Computed values

HSE run on LuCaNaH6 in No. 174, -0.8% biaxial strain parallel to (11-20) finished: strain component in the direction normal to (11-20) = 0.396 %
HSE run on Al3Ga3P4N2 in No. 156, -2.4% biaxial strain parallel to (11-20) finished: strain component in the direction normal to (11-20) = 1.729 %
r²SCAN run on HfLaSbO6 in No. 149, -1% biaxial strain parallel to (11-20) finished: strain component in the direction normal to (11-20) = 0.907 %
r²SCAN run on Ti3AlC2 in P63/mmc, -2% biaxial strain in the (11-20) plane finished: strain component in the direction normal to (11-20) = 0.885 %
r²SCAN run on AuNiSn in P-62m, -0.8% biaxial strain in the (11-20) plane finished: strain component in the direction normal to (11-20) = 1.498 %
HSE run on SnPb5Se6 in No. 164, +2% biaxial strain parallel to (11-20) finished: strain component in the direction normal to (11-20) = -1.385 %
r²SCAN run on SrIr2In9 in P6/mmm, -1.2% biaxial strain in the (11-20) plane finished: strain component in the direction normal to (11-20) = 1.017 %
HSE run on delafossite InAgO2, -2% biaxial strain parallel to (11-20) finished: strain component in the direction normal to (11-20) = 1.834 %
r²SCAN+D3(BJ) run on tetradymite-type Sb2SeTe2, -3% biaxial strain parallel to (11-20) finished: strain component in the direction normal to (11-20) = 1.633 %
r²SCAN run on Mg2Cu3Si-type Co3Mn2Ge, -1% biaxial strain parallel to (11-20) finished: strain component in the direction normal to (11-20) = 0.689 %
HSE run on AlIn4P4As in No. 160, -2% biaxial strain parallel to (11-20) finished: strain component in the direction normal to (11-20) = 1.445 %
r²SCAN run on Hf4AlC3 in P63/mmc, -1% biaxial strain in the (11-20) plane finished: strain component in the direction normal to (11-20) = 0.460 %